Calculations on Ti₂Hf₃Pb₅O₁₅ (No. 8) with r²SCAN yield an average volume per atom of 13.7 Å³/atom.